First-principles data

Ag3Cr2F12 [P-3] by HSE06 -> HSE06 band gap 1.94 eV
SrMn2O4 [Ama2] by HSE06 -> HSE06 band gap 2.86 eV
UPuCl8 [I-4] by HSE06 -> HSE06 band gap 1.57 eV
BaMnO2 [P2_1/c] by HSE06 -> HSE06 band gap 2.57 eV
SrCoO2 [Cmcm] by HSE06 -> HSE06 band gap 3.53 eV
MnHfO3 [R3c] by HSE06 -> HSE06 band gap 4.62 eV
CoGe(BO3)2 [R-3] by HSE06 -> HSE06 band gap 4.96 eV
Cu11O6 [P-3m1] by HSE06 -> HSE06 band gap 0.00 eV
KAuTe [P63/mmc] by HSE06 -> HSE06 band gap 0.00 eV
Ag3SbS4 [R3c] by HSE06 -> HSE06 band gap 1.18 eV
Rb3VF5 [P4/mmm] by HSE06 -> HSE06 band gap 3.00 eV
Na3Mn4AgBi4 [I4mm] by HSE06 -> HSE06 band gap 0.00 eV
Ag2XeF6 [Cmce] by HSE06 -> HSE06 band gap 2.67 eV
NiMnTiO4 [Imma] by HSE06 -> HSE06 band gap 2.61 eV
Li4NiFe3O8 [C2] by HSE06 -> HSE06 band gap 2.34 eV
Ca2CoFeO6 [P2_1/c] by HSE06 -> HSE06 band gap 0.58 eV
Sr2NiPoO6 [Fm-3m] by HSE06 -> HSE06 band gap 0.68 eV
KMoSe2 [Cmmm] by HSE06 -> HSE06 band gap 0.39 eV
Cs12Cu11O12 [C2] by HSE06 -> HSE06 band gap 2.22 eV